DFT results

1. one HF molecule on free-standing monolayer h-BN with a pyrene-shaped 16-atom pore (four fused rings) whose 10 edge atoms are each terminated by one H, two-sided asymmetry of the relaxed defect, with one side defined as upper: HSE06-D3(BJ) on r2SCAN+rVV10 geometries (remark: r2SCAN+rVV10 missed its lab check on the few such cases measured; partly strain, at r2SCAN+rVV10's lattice constant) barrier to pass through the sheet from its deepest physisorption well 0.12 eV